First-principles data

Within PBE0-D3(BJ)//ωB97X-D3(BJ), gaseous ReOBr (name: bromooxorhenium) (remark: the singlet is spin-contaminated, so the true gap is probably about twice this) is found to have a singlet–triplet splitting ΔEST (singlet minus triplet, no ZPE) of 0.35 eV.
gaseous RuCl2(OH)⁺ (triplet, cation of: dichloro(hydroxo)ruthenium) was studied in PBE0-D3(BJ)//ωB97X-D3(BJ) (remark: the singlet is spin-contaminated, so the true gap is probably about twice this), where its singlet–triplet splitting ΔEST (singlet minus triplet, no ZPE) equals 0.30 eV.
Within PBE0-D3(BJ)//ωB97X-D3(BJ), gaseous CrOCl⁺ (triplet, cation of: chlorooxochromium) (remark: the singlet is spin-contaminated, so the true gap is probably about twice this; a ground state's spin is unsure) is found to have a singlet–triplet splitting ΔEST (singlet minus triplet, no ZPE) of 0.45 eV.
gaseous WHF3 (name: trifluorohydridotungsten) was studied in ωB97M-V//ωB97X-D3(BJ) (remark: the singlet is spin-contaminated, so the true gap is probably about twice this), where its singlet–triplet splitting ΔEST (singlet minus triplet, no ZPE) equals 0.37 eV.